Simulation summary

Q: What does r²SCAN give for rhombohedral Sn4Zr6Y (No. 166)?
A: The ε_1 at 633 nm is 3.1 and the imaginary relative permittivity (2nk) at 633 nm is 16.

Task: estimate the r2SCAN+U+rVV10 result for Rb2MnCl5 (I4mm).
Answer: bulk-to-shear modulus ratio 2.37, v_l 3.02 km/s, transverse acoustic velocity 1.57 km/s, mean sound velocity v_m 1.76 km/s, Debye temperature θ_D 169 K and minimum lattice thermal conductivity κ_min 0.36 W/mK